Calculations on FeLi2O3 (P21/c) with r²SCAN+U yield a mass per unit volume of 3.88 g/cm³ and an E_compound − E_competing phases of -1 meV/atom.

With r2SCAN, we obtain for rock-salt zirconium monoarsenide a mass per unit volume of 6.78 g/cm³, an E_compound − E_competing phases of 65 meV/atom, an atomisation energy per atom of 5.55 eV per atom and a DOS at the Fermi level of 0.50 per eV per atom.

With r2SCAN, we obtain for CrBeB (Pnma) a mass per unit volume of 4.98 g/cm³, an E_compound − E_competing phases of 10 meV/atom, an atomisation energy per atom of 4.79 eV per atom and a DOS at the Fermi level of 0.43 per eV per atom.

Calculations on V5Li2O12 (P1) with r²SCAN+U yield a mass per unit volume of 2.91 g/cm³ and an E_compound − E_competing phases of 105 meV/atom.

Calculations on MgAl2H8 (magnesium alanate) (P2) (spin polarisation off) with vdW-DF-cx yield a mass per unit volume of 1.41 g/cm³. In experiments on MgAl2H8 (P-3m1), the density is 1.1 g/cm³.

Calculations on RbMnO4H4 (P-1) with r²SCAN+rVV10 yield a mass per unit volume of 3.35 g/cm³ and an atomisation energy per atom of 3.96 eV per atom.

Calculations on B2 TaRu (Pm-3m) (no spin) with r2SCAN yield a mass per unit volume of 14.92 g/cm³, an atomisation energy per atom of 7.44 eV per atom and a DOS at the Fermi level of 1.62 per eV per atom. In the lab, TaRu (L1_0, P4/mmm) shows a density of 14.83 g/cm³.

With r²SCAN+rVV10, we obtain for Cu2RbAs4 (Fddd) a mass per unit volume of 5.57 g/cm³, an E_compound − E_competing phases of 20 meV/atom, an atomisation energy per atom of 3.26 eV per atom and a DOS at the Fermi level of 0.20 per eV per atom.